Formula & Symmetry & Case & Theory & Remark & Result \\
\hline
B2LaRu2 & Fddd & (010) surface, 9.1 Å thick film & r2SCAN & - & mean nearest-neighbour distance 2.212 angstrom; film thickness t from the outermost nuclear positions 7.572 angstrom; minimum interatomic distance 2.001 angstrom \\
Mg4IrPtSi2 & P-6m2 & (11-20) surface, 4.2 Å film & rMS-RPBEl & - & work function Φ 3.9 eV \\
ordered CoAl0.75Ga1.25 & P-43m & - & r2SCAN & - & N(E) within ~0.4 eV of EF 0.595 states/eV per atom \\
La6PSb5 & C2/m & La-site Ca (site 2 of 2), substituted fraction x = 1/18 & r²SCAN+SOC & doubtful & N(E) within ~0.4 eV of EF 0.261 states/eV per atom \\
Hf2CoCuGe2 & P3m1 & (11-20) surface, 8.1 Å film & SCAN+rVV10 & - & N(E) within ~0.2 eV of EF 0.533 states/eV per atom \\
Br6Cs2Tc & - & thin film exposing the (110) face, ~11 Å thick, indexed on the ordered crystal's axes, outermost Br replaced by Cl & HSE06 & doubtful: the run may have ended in a false, metastable or unconverged electronic or spin state & N(E) within ~0.2 eV of EF 0.552 states/eV per atom \\
Bi2Al4O9 & Pbam & Cr substituting for Bi, 1 in 4 & PBEsol+DMFT & - & largest long-lived d-shell local moment in the paramagnetic state 2.935 μB; largest instantaneous d-shell magnetic moment 3.067 μB \\
CdPb3S4 & Imm2 & (100) surface, 6.1 Å thick film & r²SCAN+rVV10 & - & CBM depth below vacuum 4.4 eV \\
Al4C4RhTi7 & C2/m & pair in the close arrangement & MS-PBEl & doubtful: it includes the strain energy of another functional's geometry & pair association energy (negative favors association) -0.714 eV \\
NaLi2Sc6Nb3N12 & Fmm2 & - & r2SCAN & - & atomic volume 11 Å³ per atom \\
FeRh2Al8 & - & (001) film, about 11 Å thick (on the ordered crystal's own axes) & HSE06 & not the ground state & magnetization M 0.1 μB per atom \\
ordered HfSe1.75Te0.25 & P3m1 & neutral Hf vacancy (site 4 of 4), 36-atom supercell & optB88-vdW & - & N(E) within ~0.4 eV of EF 0.326 states/eV per atom \\
ClHNiO & Cm & Ni-site Au, substituted fraction x = 1/9 & HISS & - & calculated E_gap (HOMO-LUMO) 2.893 eV; net spin magnetic moment per cell 17 μB; maximum local spin moment 1.744 μB \\
alpha-Bi2Se3 & - & Se-site C (3-fold site), 8.33% C doping & r²SCAN+D3(BJ) & doubtful: the moment doesn't fit the electron count, so bands are partly filled on this k-mesh & net spin magnetic moment per cell 1.335 μB; maximum local spin moment 0.762 μB \\
CaO3Ti & R-3 & (10-11) surface, 4.4 Å thick film & r2SCAN & - & CBM depth below vacuum 1.2 eV \\
Nb5Ni & - & thin film exposing the (010) face, thickness ≈ 13 Å, indexed as {110} in the underlying cubic cell, Ta substituted for the outermost Nb & HSE06 & - & work function Φ 4.7 eV \\
Ca2AgIn5 & I4/mmm & - & r²SCAN+SOC & - & N(E) within ~0.4 eV of EF 0.438 states/eV per atom \\
Zr5Te4 & I4/m & - & r²SCAN+SOC & doubtful: it includes the strain energy of another functional's geometry & formation enthalpy -1.0 eV per atom \\
Hf2TaTe6 & C2/m & atomically thin sheet, layer count 2 & BEEF-vdW & - & N(E) within ~0.2 eV of EF 0.447 states/eV per atom \\
SnGeN2 & Ima2 & - & MS0 & - & calculated largest eigenvalue gap in the neighborhood of the Fermi level 0.714 eV; calculated E_gap (HOMO-LUMO) 0.714 eV \\
As2In5NP2 & Cm & (010) surface, 8.2 Å thick film & r2SCAN & - & IP 5.3 eV \\
CuLaPdSn2 & P4/nmm & (100) surface, 4.5 Å thick film & PBEsol & - & surface energy γ 1.1 J m⁻² \\
Ta2Nb3V2N7 & P3m1 & - & HSE03 & - & calculated E_gap (HOMO-LUMO) 0.000 eV \\
MoP3TaW & P-6m2 & Ta-site Nb (site 1 of 2), substituted fraction x = 1/6 & PET-OMat-S (machine-learned potential) & - & substitution energy E_sub -0.2 eV \\